| Formula | Symmetry | Case | Method | Remark | Result | experiment |
|---|---|---|---|---|---|---|
| ScCu2InO4 | P-3m1 | N substituting for O (site 2 of 2), 6.25% N | PBEsol+U | doubtful | total spin magnetic moment of the cell 1 μ_B; maximum atom-resolved spin moment 0.187 μ_B | - |
| intermetallic Fe2CoNi | Pmmm | - | EAM (force field) | - | polycrystalline shear modulus in the Voigt-Reuss-Hill approximation 46.39 GPa; VRH Young's modulus 125.4 GPa | - |
| Ti | - | (11-20) film, about 7 Å thick, with Ta for the outermost Ti | DFT (PBEsol) | - | avg. NN distance rNN 2.755 angstrom; height difference Δz between the highest and lowest atoms 5.500 angstrom; minimum distance d_min from a substitution site to any atom in the rest of the slab 2.750 angstrom | - |
| zirconium titanium silicide (ZrTiSi2) | Pmn2_1 | (100) face, film 3.7 angstroms in thickness | DFT (PBE) | - | surface energy σ 1.88 J/m2 | - |
| barium copper mercury sulfide (Ba2CuHgS4) | P4/mmm | neutral mercury vacancy, periodic cell with 32 atoms | DFT (PBE) | doubtful | density of states within about 0.4 eV of the Fermi energy 0.312 states/eV per atom | - |
| Al3As2P(100) slab | I-4m2 | film 10.0 angstroms in thickness | HSE06@PBE | - | IP 5.83 eV | - |
| thallium iodide (TlI) | - | (110) film, t ≈ 15 Å, outermost Tl atoms replaced with In | HSE06@PBE | - | electron affinity χ 3.91 eV | - |
| As2Ga3Sb(11-20) slab | P3m1 | film 4.1 angstroms in thickness | DFT (PBEsol) | - | avg. NN distance rNN 2.440 angstrom; height difference between the highest and lowest nuclei in the film 2.958 angstrom; shortest nearest-neighbor distance 2.401 angstrom | - |
| iridium monosilicide (IrSi) | P2_13 | (001) face, film 4.7 angstroms in thickness | DFT (r2SCAN) | - | electron affinity χ 4.73 eV | - |
| wurtzite magnesium oxide(10-10) slab | P6_3mc | film 8.6 angstroms in thickness | DFT (r2SCAN) | - | avg. NN distance rNN 1.915 angstrom; height difference between the highest and lowest nuclei in the film 6.501 angstrom; shortest nearest-neighbor distance 1.879 angstrom | - |
| BN2Sc | P3m1 | - | PET-MAD-S 1.6 (machine-learned potential) | - | cell volume per atom 10.3 A^3/atom | - |
| zircon-type lutetium orthovanadate(110) slab | - | film 5.0 angstroms in thickness | hybrid DFT (HSE06) | - | calculated Eg^dir 4.655 eV | bulk LuVO4 (I41/amd): band gap 3.8 eV (single crystal) |